Simulation summary

Formula	Space group	Functional	SR exact-exchange weight from optimal tuning [%]	Wannier spread Ω of the orbital used for tuning [Å²]
Na4Ge2Te5	P-1	an optimally tuned hybrid (PBE-based)	36.5	2.99